r2SCAN meta-GGA predicts that a (100)-oriented ordered CdS₀.₂Te₀.₈ surface (I4̄m2) (6.8 Å thick) has a conduction band minimum below the vacuum level of 3.9 eV.
HSE06 hybrid DFT predicts that the (101̄0) face of aluminium (Al) (R3̄m) (10.7 Å thick) has a theoretical E_gap of 0.0 eV. In the lab, bulk Al (Fm-3m) shows a band gap of 0 eV (a metal, no gap).
r2SCAN-L gives Cl replacing F (Cl_F) (4-fold site) in CsPb₂F₅ (I4/mmm) (sublattice concentration 1/20) a theoretical widest DOS gap near the Fermi level EF of 3.716 eV and a theoretical HOMO-LUMO energy gap ΔEHL of 3.716 eV.
HSE06 hybrid DFT gives Bi replacing Sn (Bi_Sn) (3-fold site) in Sn₂Ge₄SeTe₅ (P3m1) (sublattice concentration 1/6) (remark: doubtful: it includes the strain energy of another functional's geometry) an energy of substitution of 1.0 eV.
DFT-LDA gives a sheet of Zr2WTiTe8 (C2/m) (1 layer) a vacuum work function of 5.0 eV.
RPA@r2SCAN gives TiNbCo₂Si₂ (Cm) a formation energy referenced to the R3̄m phases of NbCoSi and TiCoSi of -1.578 meV atom⁻¹.
HSE06 hybrid DFT gives a neutral Mg antisite on the Rh site (Mg_Rh) in Mg₄Rh₂Ag₃ (P3̄m1) (36-atom simulation cell) an electronic density of states near the Fermi level (within about 0.4 eV) of 0.248 states/eV per atom.
HSE06 hybrid DFT predicts that the (10-10) surface of Mg3Y3Ir2Au (P-62m) (19.1 Å film) has an electronic density of states near the Fermi level (within about 0.2 eV) of 0.484 states/eV per atom.